ordered CdTe0.25Se0.75 (P-43m), valence-band holes by r2SCAN+SOC (remark: The undoped crystal's own electrons and holes change the coefficient by 10 μV/K or more up to 10¹⁸ per cm³ at 900 K, and the second set's often at heavier doping and lower temperature too. Those values hang on the gap, and on giving electrons and holes the same relaxation time. r2SCAN usually makes a gap too narrow. HSE06 gives these bands a gap of 1.21 eV) → peak τ-scaled power factor σS²/τ at 600 K under the constraint abs(S) ≥ 100 μV K⁻¹ 20 ×10¹⁰ W/(m K² s)
Mg2SrSb2 (P-3m1), valence-band holes by r2SCAN+SOC (remark: The undoped crystal's own electrons and holes change the coefficient by 10 μV/K or more up to 10¹⁸ per cm³ at 900 K, and the second set's often at heavier doping and lower temperature too. Those values hang on the gap, and on giving electrons and holes the same relaxation time. r2SCAN usually makes a gap too narrow. HSE06 gives these bands a gap of 1.27 eV) → maximum power factor per unit relaxation time (PF/τ) at room temperature 5.1 ×10¹⁰ W/(m K² s), maximum power factor per unit relaxation time (PF/τ) at 600 K 14 ×10¹⁰ W/(m K² s), maximum power factor per unit relaxation time (PF/τ) at 900 K 25 ×10¹⁰ W/(m K² s)
AlYO3 (Pnma), valence-band holes by r2SCAN+SOC → maximum power factor per unit relaxation time (PF/τ) at room temperature 18 ×10¹⁰ W/(m K² s), maximum power factor per unit relaxation time (PF/τ) at 600 K 30 ×10¹⁰ W/(m K² s), maximum power factor per unit relaxation time (PF/τ) at 900 K 32 ×10¹⁰ W/(m K² s)
Mg2OS (Pmmn), CB electrons by r2SCAN+SOC → maximum power factor per unit relaxation time (PF/τ) at room temperature 4.7 ×10¹⁰ W/(m K² s), maximum power factor per unit relaxation time (PF/τ) at 600 K 17 ×10¹⁰ W/(m K² s), maximum power factor per unit relaxation time (PF/τ) at 900 K 37 ×10¹⁰ W/(m K² s)
CuAu-ordered AlCuS2, CB electrons by HSE06+SOC → maximum power factor per unit relaxation time (PF/τ) at room temperature 7.8 ×10¹⁰ W/(m K² s), maximum power factor per unit relaxation time (PF/τ) at 600 K 32 ×10¹⁰ W/(m K² s), maximum power factor per unit relaxation time (PF/τ) at 900 K 68 ×10¹⁰ W/(m K² s)
Ca5Ga2As6 (Pbam), holes by HSE06+SOC → maximum power factor per unit relaxation time (PF/τ) at room temperature 14 ×10¹⁰ W/(m K² s), maximum power factor per unit relaxation time (PF/τ) at 600 K 23 ×10¹⁰ W/(m K² s), maximum power factor per unit relaxation time (PF/τ) at 900 K 29 ×10¹⁰ W/(m K² s)
CaBa2C6O6N6 (R-3), CB electrons by HSE06+SOC → maximum power factor per unit relaxation time (PF/τ) at room temperature 18 ×10¹⁰ W/(m K² s), maximum power factor per unit relaxation time (PF/τ) at 600 K 22 ×10¹⁰ W/(m K² s), maximum power factor per unit relaxation time (PF/τ) at 900 K 23 ×10¹⁰ W/(m K² s)
CdInSbSe (R3m), electrons by r2SCAN+SOC (remark: The undoped crystal's own electrons and holes change the coefficient by 10 μV/K or more up to 10¹⁸ per cm³ at 300 K, up to 10¹⁹ at 600 K and up to 10¹⁹ at 900 K, and the second set's often at heavier doping and lower temperature too. Those values hang on the gap, and on giving electrons and holes the same relaxation time. r2SCAN usually makes a gap too narrow. HSE06 gives these bands a gap of 0.18 eV) → peak τ-scaled power factor σS²/τ at 900 K under the constraint abs(S) ≥ 100 μV K⁻¹ 5.0 ×10¹⁰ W/(m K² s)
ordered Cd0.5Zn0.5Te (R3m), valence-band holes by HSE06+SOC → maximum power factor per unit relaxation time (PF/τ) at room temperature 5.1 ×10¹⁰ W/(m K² s), maximum power factor per unit relaxation time (PF/τ) at 600 K 16 ×10¹⁰ W/(m K² s), maximum power factor per unit relaxation time (PF/τ) at 900 K 29 ×10¹⁰ W/(m K² s)
PdTeI2 (P-1), electrons by r2SCAN+SOC (remark: The undoped crystal's own electrons and holes change the coefficient by 10 μV/K or more up to 10¹⁸ per cm³ at 300 K, up to 10¹⁹ at 600 K and up to 10²⁰ at 900 K, and the second set's often at heavier doping and lower temperature too. Those values hang on the gap, and on giving electrons and holes the same relaxation time. r2SCAN usually makes a gap too narrow. HSE06 gives these bands a gap of 0.49 eV) → peak τ-scaled power factor σS²/τ at room temperature under the constraint abs(S) ≥ 100 μV K⁻¹ 5.2 ×10¹⁰ W/(m K² s), peak τ-scaled power factor σS²/τ at 600 K under the constraint abs(S) ≥ 100 μV K⁻¹ 27 ×10¹⁰ W/(m K² s)
Ag2GeO3 (P2_12_12_1), valence-band holes by HSE06+SOC → maximum power factor per unit relaxation time (PF/τ) at room temperature 7.3 ×10¹⁰ W/(m K² s), maximum power factor per unit relaxation time (PF/τ) at 600 K 12 ×10¹⁰ W/(m K² s), maximum power factor per unit relaxation time (PF/τ) at 900 K 16 ×10¹⁰ W/(m K² s)
CuPt-ordered Ga0.5Al0.5As, CB electrons by HSE06+SOC → peak τ-scaled power factor σS²/τ at room temperature under the constraint abs(S) ≥ 100 μV K⁻¹ 1.3 ×10¹⁰ W/(m K² s), peak τ-scaled power factor σS²/τ at 600 K under the constraint abs(S) ≥ 100 μV K⁻¹ 44 ×10¹⁰ W/(m K² s)
AuAgP3 (C2/m), valence-band holes by HSE06+SOC → peak τ-scaled power factor σS²/τ at room temperature under the constraint abs(S) ≥ 100 μV K⁻¹ 3.1 ×10¹⁰ W/(m K² s), peak τ-scaled power factor σS²/τ at 600 K under the constraint abs(S) ≥ 100 μV K⁻¹ 13 ×10¹⁰ W/(m K² s), peak τ-scaled power factor σS²/τ at 900 K under the constraint abs(S) ≥ 100 μV K⁻¹ 27 ×10¹⁰ W/(m K² s)
SrGe4O9 (P321), electrons by r2SCAN+SOC → maximum power factor per unit relaxation time (PF/τ) at room temperature 2.6 ×10¹⁰ W/(m K² s), maximum power factor per unit relaxation time (PF/τ) at 600 K 7.0 ×10¹⁰ W/(m K² s), maximum power factor per unit relaxation time (PF/τ) at 900 K 13 ×10¹⁰ W/(m K² s)
AlZnAsS (R3m), valence-band holes by HSE06+SOC → peak τ-scaled power factor σS²/τ at room temperature under the constraint abs(S) ≥ 100 μV K⁻¹ 4.5 ×10¹⁰ W/(m K² s), peak τ-scaled power factor σS²/τ at 600 K under the constraint abs(S) ≥ 100 μV K⁻¹ 21 ×10¹⁰ W/(m K² s)
La2OTe2 (Ibam), CB electrons by r2SCAN+SOC (remark: The undoped crystal's own electrons and holes change the coefficient by 10 μV/K or more up to 10¹⁸ per cm³ at 600 K and up to 10¹⁹ at 900 K, and the second set's often at heavier doping and lower temperature too. Those values hang on the gap, and on giving electrons and holes the same relaxation time. r2SCAN usually makes a gap too narrow. HSE06 gives these bands a gap of 0.59 eV) → maximum power factor per unit relaxation time (PF/τ) at room temperature 2.8 ×10¹⁰ W/(m K² s), maximum power factor per unit relaxation time (PF/τ) at 600 K 7.7 ×10¹⁰ W/(m K² s), maximum power factor per unit relaxation time (PF/τ) at 900 K 14 ×10¹⁰ W/(m K² s)
SnSc2MgO6 (R3), valence-band holes by HSE06+SOC → maximum power factor per unit relaxation time (PF/τ) at room temperature 30 ×10¹⁰ W/(m K² s), maximum power factor per unit relaxation time (PF/τ) at 600 K 33 ×10¹⁰ W/(m K² s), maximum power factor per unit relaxation time (PF/τ) at 900 K 30 ×10¹⁰ W/(m K² s)
Zn2Cd2TeSe3 (C2), valence-band holes by HSE06+SOC → maximum power factor per unit relaxation time (PF/τ) at room temperature 6.2 ×10¹⁰ W/(m K² s), maximum power factor per unit relaxation time (PF/τ) at 600 K 19 ×10¹⁰ W/(m K² s), maximum power factor per unit relaxation time (PF/τ) at 900 K 37 ×10¹⁰ W/(m K² s)
BiSF (Pnma), CB electrons by HSE06+SOC → maximum power factor per unit relaxation time (PF/τ) at room temperature 13 ×10¹⁰ W/(m K² s), maximum power factor per unit relaxation time (PF/τ) at 600 K 25 ×10¹⁰ W/(m K² s), maximum power factor per unit relaxation time (PF/τ) at 900 K 37 ×10¹⁰ W/(m K² s)
Sn3SeS3 (P2_1/m), CB electrons by HSE06+SOC → maximum power factor per unit relaxation time (PF/τ) at room temperature 14 ×10¹⁰ W/(m K² s), maximum power factor per unit relaxation time (PF/τ) at 600 K 32 ×10¹⁰ W/(m K² s), maximum power factor per unit relaxation time (PF/τ) at 900 K 44 ×10¹⁰ W/(m K² s)
Na2Si2O5 (P21/c), electrons by HSE06+SOC → maximum power factor per unit relaxation time (PF/τ) at room temperature 2.9 ×10¹⁰ W/(m K² s), maximum power factor per unit relaxation time (PF/τ) at 600 K 8.6 ×10¹⁰ W/(m K² s), maximum power factor per unit relaxation time (PF/τ) at 900 K 15 ×10¹⁰ W/(m K² s)
VPb2O2F5 (P-1), CB electrons by HSE06+SOC → maximum power factor per unit relaxation time (PF/τ) at room temperature 7.5 ×10¹⁰ W/(m K² s), maximum power factor per unit relaxation time (PF/τ) at 600 K 8.7 ×10¹⁰ W/(m K² s), maximum power factor per unit relaxation time (PF/τ) at 900 K 8.3 ×10¹⁰ W/(m K² s)
In2SiTe6 (C2/c), CB electrons by HSE06+SOC → maximum power factor per unit relaxation time (PF/τ) at room temperature 13 ×10¹⁰ W/(m K² s), maximum power factor per unit relaxation time (PF/τ) at 600 K 24 ×10¹⁰ W/(m K² s), maximum power factor per unit relaxation time (PF/τ) at 900 K 29 ×10¹⁰ W/(m K² s)
InPSeS3 (P1), CB electrons by r2SCAN+SOC → maximum power factor per unit relaxation time (PF/τ) at room temperature 10 ×10¹⁰ W/(m K² s), maximum power factor per unit relaxation time (PF/τ) at 600 K 27 ×10¹⁰ W/(m K² s), maximum power factor per unit relaxation time (PF/τ) at 900 K 38 ×10¹⁰ W/(m K² s)